{"compound": "Cs₂I₆Re", "space_group": "Fm-3m, #225", "method": "DFT (r2SCAN)", "mean atomic volume [Å3/atom]": 43.8}
{"compound": "NaO₃Os", "space_group": "Pnma, #62", "method": "DFT (r2SCAN)", "mean atomic volume [Å3/atom]": 10.8}
{"compound": "Be₄GaRh", "space_group": "F-43m, #216", "method": "DFT (PBE)", "mean atomic volume [Å3/atom]": 9.7}
{"compound": "Sc2CoAl4Si2", "space_group": "I4/mmm", "method": "DFT (r2SCAN)", "mean atomic volume [Å3/atom]": 16.4}
{"compound": "half-Heusler LiMgP", "space_group": "F-43m", "method": "r2SCANh", "mean atomic volume [Å3/atom]": 17.8}
{"compound": "CaLi₂MgN₂", "space_group": "I-42d, #122", "method": "DFT (r2SCAN)", "mean atomic volume [Å3/atom]": 12.1}
{"compound": "F₁₁LiSrZr₂", "space_group": "Cm, #8", "method": "DFT (r2SCAN)", "mean atomic volume [Å3/atom]": 15.0}
{"compound": "CaPd₆Th", "space_group": "Fm-3m, #225", "method": "DFT (r2SCAN)", "mean atomic volume [Å3/atom]": 17.6}